Crystal & Space group & Case & Method & Remark & Result \\
\hline
MgZn5S5Se & P3m1 & neutral Zn-on-Mg antisite, 48-atom cell & HSE & - & mean outward shift of the defect site's first shell of neighbours -0.064 Å; largest shift of a host atom 0.078 Å \\
Pd2NiAu(10-10) surface & R-3m & 4.8 Å film & GGA-PBEsol & - & computed band gap 0.0 eV \\
AuAsTe & Cm & (010) surface, 10.0 Å film & r²SCAN & doubtful: it includes the strain energy of another functional's geometry & surface energy 0.7 J/m2 \\
TaTi5C4Si2 & P-3m1 & neutral Vac_Ta, 48-atom cell, from the pure elements & HSE & doubtful: it includes the strain energy of another functional's geometry & defect formation energy 6.1 eV \\
ZnGaNO(010) surface & Pmc21 & 16.7 Å film & HLE17 & - & computed smallest direct gap 1.946 eV \\
beta-Ti3Au & Pm-3n & Na substituting for Au, 1 in 8 & r²SCAN & - & density of states within about 0.4 eV of the Fermi level 1.051 states/eV per atom \\
LiCaGaF6 & P312 & neutral Vac_F, 27-atom cell, from the pure elements & GGA-PBEsol & - & defect formation energy 5.7 eV \\
ordered GaAs0.5Sb0.5(100) surface & Pmn21 & 4.2 Å film & r²SCAN & - & electron affinity 3.8 eV \\
SrCaYAgSe4 & P2/m & - & GGA-PBEsol & - & mean electron mass 0.41 m_e \\
Co7Ga3(110) surface & C2/m & 7.6 Å film & GGA-PBEsol & - & mean distance to the nearest neighbour 2.353 Å; distance between the film's outermost nuclei 6.634 Å; shortest distance between two atoms 2.248 Å \\
In2Ga2AsSb3 & Pm & neutral Sb_Ga (next to 4 Sb), 32-atom cell, from the pure elements & r²SCAN & - & defect formation energy 1.9 eV \\
K4OBr2 & I4/mmm & - & WC & - & energy of formation -1.5 eV/atom \\
NbPt6Ni2 & - & (100)-oriented film, about 11 Å thick (on the ordered crystal's own axes), with Ir for the outermost Pt & GGA-PBEsol & - & computed band gap 0.0 eV \\
ZnPSeS2 & C2/m & free-standing 2D crystal, 1 layer & LDA & - & electron affinity 4.2 eV \\
Na4NiTeO6 & P-1 & neutral Vac_Ni, 48-atom cell & GGA-PBEsol & doubtful & computed widest gap near the Fermi level 0.350 eV \\
CdCo2F6 & P-31m & - & LDA+U & doubtful & hole mass (harmonic mean over directions) 8.359 m_e \\
Co3AgCu3(11-20) surface & R3m & 5.1 Å film & EAM (force field) & - & surface energy 1.7 J/m2 \\
Ta4NbWP6 & Imm2 & neutral Vac_P (next to 1 Nb and 5 Ta), 36-atom cell, from the pure elements & PET-OMat-S (machine-learned potential) & - & defect formation energy 4.2 eV \\
perovskite SrIrO3 & Pnma & (100) surface, 8.4 Å film & r²SCAN & doubtful: the cells may differ in a second way, such as a distortion that only some of them made, so their differences needn't come from the stated change & density of states within about 0.2 eV of the Fermi level 0.598 states/eV per atom \\
Ti2SiAs3 & P-4m2 & neutral As vacancy (8-fold site), 48-atom cell, from the pure elements & GGA-PBEsol & - & defect formation energy 1.6 eV \\
Ti8In(100) surface & I4/mmm & 13.3 Å film & HSE & - & work function 3.2 eV \\
MoPtNi2 & Pnma & Au_Pt, 1 in 8 & r²SCAN+SOC & doubtful: it includes the strain energy of another functional's geometry & substitution energy 1.1 eV \\
MgMo2Rh3 & P4/mmm & - & GGA-PBEsol & - & density of states within about 0.4 eV of the Fermi level 0.652 states/eV per atom \\
TiMo3Te8 & P-6m2 & - & r²SCAN+rVV10 & - & density of states within about 0.4 eV of the Fermi level 0.234 states/eV per atom \\